Simulation summary

When sodium lithium rhodium oxide (Na2LiRh3O6) [C2/m, No. 12] is calculated with DFT-LDA (remark: doubtful: it includes the strain energy of another functional's geometry), the formation enthalpy is -1.42 eV per atom.
When beryllium mercury sulfide (BeHgS2) [P-4m2, No. 115] is calculated with PET-MAD-S 1.6 (machine-learned potential), the K_0 is 75 GPa.
When hcp magnesium metal is calculated with DFT (PBEsol), the out-of-plane (c-axis) ρλ product is 9.015 10⁻¹⁶ Ω m².
We ran DFT (PBE) on AgMo3 [P4/mmm] and found that its elastic constant C13 is 161.1 GPa, its elastic constant C33 is 208.9 GPa, its elastic constant C44 is 93.09 GPa, its VRH Poisson's ratio is 0.350, its longitudinal sound speed in the polycrystalline material is 5.068 km/s and its transverse sound velocity v_t of the polycrystalline aggregate is 2.433 km/s.